First-principles data

- quartz (silica) in P3$_{2}$21, No. 154, point defect $\mathrm{K_{i}}$, charge 0, spin 1/2, about C1 symmetry, nucleus: Si with 4 O at 1.68 to 1.75 Å, with the most spin: r2SCAN on HSE06 geometries (remark: this charge is never the stable one; the isotropic part lacks core polarization) isotropic ²⁹Si hyperfine coupling a -1150 MHz, axial ²⁹Si hyperfine coupling b (A∥ = a + 2b) -42.9 MHz